We ran PET-OMat-S (machine-learned potential) on molybdenum on the titanium site (site 3 of 4) in Ti4Nb3VN8 [#8] (1 in every 12 substituted) and found that its substitutional energy is 3.1 eV.
When palladium on the iron site in FeIr3 [#123] (1 in every 8 substituted) is calculated with PBEsol, the unit-cell parameter a is 3.773 angstrom, the lattice parameter c is 3.776 angstrom, the average distance from the dopant site to its 12 nearest neighbors is 2.710 angstrom and the change in cell volume per atom is 0.560 %.
When the (11-20) surface of BaCaCu2Si2 [P-3m1] (6.1 Å film) is calculated with r2SCAN, the mean NN distance is 2.569 angstrom, the film thickness (nucleus to nucleus) is 4.520 angstrom and the smallest interatomic separation is 2.247 angstrom.
When lead on the aluminum site in In3AlAsSb3 [#38] (1 in every 4 substituted) is calculated with r²SCAN+SOC (remark: doubtful: it includes the strain energy of another functional's geometry), the substitutional energy is 1.3 eV.
We ran HSE06 on the (010) surface of InAlBP3 [Imm2] (9.2 Å film) and found that its EA is 4.9 eV.
When gallium on the zinc site in TiZnIn2 [#123] (1 in every 8 substituted) is calculated with PET-OMAD-S (machine-learned potential), the substitutional energy is 0.1 eV.
When aluminum on the gallium site (site 5 of 6) in InGa6P2As5 [#44] (1 in every 12 substituted) is calculated with r2SCAN, the substitutional energy is -0.4 eV.
We ran HSE06 on Pd3Ge(010) surface [#62] (t_film = 11.6 Å) (remark: doubtful: it includes the strain energy of another functional's geometry) and found that its surface energy is 1.5 J/m².
When Zr5Fe4Rh [#123] is calculated with PBEsol, the lowest Γ-point phonon frequency excluding acoustic modes (imaginary reported as negative) is 45.37 cm⁻¹.
We ran HSE06+D3(BJ) on Hf2Pt2S3Se5 [P3m1] and found that its calculated widest band gap in the vicinity of the Fermi level is 0.303 eV and its calculated HOMO-LUMO energy gap ΔEHL is 0.303 eV.
We ran HSE06 on Si substituting for Tl (6-fold site) in NaAgTl2F6 [R3] (1 in 6) and found that its average distance from the dopant site to its 6 nearest neighbors is 1.701 angstrom and its change in cell volume per atom is -2.244 %.
We ran r2SCAN on bismuth on the tin site in Ag2HgSnSe2Te2 [#42] (1 in every 4 substituted) and found that its unit-cell parameter a is 8.787 angstrom, its lattice parameter b is 8.986 angstrom, its lattice parameter c is 12.71 angstrom, its average distance from the dopant site to its 4 nearest neighbors is 2.893 angstrom and its change in cell volume per atom is 1.058 %.
When WIrO4(010) surface [#65] (t_film = 6.7 Å) is calculated with r2SCAN, the mean NN distance is 1.965 angstrom, the film thickness (nucleus to nucleus) is 5.955 angstrom and the smallest interatomic separation is 1.932 angstrom.
We ran r2SCAN on a free-standing 2D crystal of HfSTe [#156] (1L nanosheet) and found that its IP is 4.8 eV.
When TmVO4 [I41/amd] is calculated with HISS, the highest spin moment of any atom is 1.979 μB.
When NaAgF2(100) surface [#12] (t_film = 10.9 Å) is calculated with SevenNet-l3i5 (machine-learned potential), the surface energy is 0.2 J/m².
When Nb substituting for Mo (6-fold site) in Mo3C2Si [P63/mmc] (1 in 24) is calculated with r2SCAN (remark: doubtful: the cells may differ in a second way, such as a distortion that only some of them made, so their differences needn't come from the stated change), the unit-cell parameter a is 3.097 angstrom, the lattice parameter c is 17.30 angstrom, the average distance from the dopant site to its 6 nearest neighbors is 2.200 angstrom and the change in cell volume per atom is 0.167 %.
When CaAuBi2(100) surface [#129] (t_film = 11.7 Å) is calculated with PET-MAD-S 1.6 (machine-learned potential), the surface energy is 0.5 J/m².
We ran vdW-DF2 on Fe2Mo [#194] and found that its DOS near EF (about ±0.4 eV) is 1.300 states/eV per atom, its spin polarisation near the Fermi level is 7.65 % and its highest spin moment of any atom is 0.912 μB.
When gallium on the platinum site (site 2 of 2) in Fe6Pt2PdNi [#99] (12.5% Ga-doped) is calculated with PBEsol, the DOS near EF (about ±0.4 eV) is 0.946 states/eV per atom, the spin polarisation near the Fermi level is -34.10 %, the net magnetic moment of the simulation cell (spin only) is 70.21 μB and the highest spin moment of any atom is 2.857 μB.
When CaAs2(010) surface [#11] (t_film = 7.5 Å) is calculated with WC (remark: doubtful: it includes the strain energy of another functional's geometry), the surface energy is 0.7 J/m².
When LaY2In6(10-10) surface [#191] (t_film = 7.4 Å) is calculated with PBEsol, the surface energy is 0.9 J/m².
We ran PET-OMat-S (machine-learned potential) on Y4Os2Ni2SiGe7 [Cm] and found that its S-wave velocity of the polycrystalline material is 1.857 km/s and its Debye temperature (elastic) is 234.7 K.
We ran rMS-RPBEl on In3SbS6 [#11] and found that its conduction-band effective mass is 0.46 m_e.
When YbNi4As2(001) surface [#136] (t_film = 9.2 Å) is calculated with r2SCAN, the mean NN distance is 2.396 angstrom, the film thickness (nucleus to nucleus) is 7.657 angstrom and the smallest interatomic separation is 2.263 angstrom.
When vanadium(IV) sulfide [#160] is calculated with rVV10, the average volume per atom is 18 Å^3/atom.
We ran PBEsol on MgPb2S2Se [P3m1] and found that its lowest Γ-point phonon frequency excluding acoustic modes (imaginary reported as negative) is 48.85 cm⁻¹.
We ran MS-PBEl on cubic dimagnesium silicide (remark: doubtful) and found that its RI at 193 nm is 0.459. In the lab, Mg2Si (Fm-3m) shows a refractive index of 4 (at 550 nm, approximate value).
When dinickel boride [#62] is calculated with r2SCAN, the calculated band gap is 0.0 eV. In the lab, Ni2B (I4/mcm) shows a band gap of 0 eV (metallic, no gap).
When a neutral interstitial lithium atom in AuGa5Te8 [#111] (supercell size: 28 atoms) is calculated with optB88-vdW, the calculated widest band gap in the vicinity of the Fermi level is 0.209 eV and the calculated HOMO-LUMO energy gap ΔEHL is 0.000 eV.
We ran TASK on germanium on the aluminum site in Ta2Co2Al [#127] (1 in every 6 substituted) and found that its DOS near EF (about ±0.4 eV) is 0.520 states/eV per atom.
We ran MS2 on Mn2B [I4/mcm] and found that its DOS near EF (about ±0.4 eV) is 0.940 states/eV per atom.